compound & space group & case & theory & remark & hole eff. mass (directional harmonic avg.) [m_0] \\
\hline
cubic LaAlO3 & Pm-3m & +2% strain applied along the [110] axis & SCAN & doubtful & 0.928 \\